Computed values

Formula & Symmetry & Functional & Debye-averaged speed of sound [km s⁻¹] & Highest acoustic velocity v$_{max}$ over all propagation directions [km s⁻¹] & Speed of the slowest acoustic mode in its slowest direction [km s⁻¹] & Acoustic impedance Z (polycrystal) [MRayl] & κ$_{min}$ (Cahill, 300 K) [W m⁻¹ K⁻¹] \\
\hline
GaAl$_{4}$P$_{5}$ & R3m & r2SCAN+rVV10 & 4.80 & 8.32 & 3.92 & 20.8 & 1.01 \\
NdLuSc$_{2}$O$_{6}$ & Pmc2$_{1}$ & DFT-r2SCAN & 3.96 & 6.99 & 3.31 & 44.2 & 1.18 \\
Cs$_{3}$SrSiS$_{4}$I & P2$_{1}$/c & DFT-r2SCAN & 1.48 & 3.18 & 0.92 & 9.2 & 0.27 \\
CaCo$_{5}$O$_{10}$ & C2/c & r2SCAN+U & 3.01 & 8.26 & 1.96 & 24.0 & 1.12 \\